{"compound": "BaSrZnO2Br2", "space_group": "Cm", "method": "PBEsol", "remark": "doubtful", "hole effective mass (harmonic mean over directions) [m_0]": 2.129}